LiMnO(SO4) in No. 2 was studied in r2SCAN+U, where its ρ equals 3.35 g/cc and its energy above the convex hull of competing phases equals 61 meV/atom.
BaAgTiRuO6 in F-43m was studied in HSE06 hybrid DFT, where its theoretical minimum direct band gap equals 1.23 eV and its ρ equals 6.81 g/cc.
Experimentally, Lu2Si2O7 (C2/m) has a density of 6.23 g/cm³ (thortveitite type, monoclinic). Within DFT (PBE), C-type Lu2Si2O7 is found to have a ρ of 6.07 g/cc, an energy above the convex hull of competing phases of -22 meV/atom and a cohesive energy per atom of 6.76 eV per atom.
hollandite-type RbRu4O8 was studied in r2SCAN+rVV10, where its ΔHf equals -1.30 eV per atom.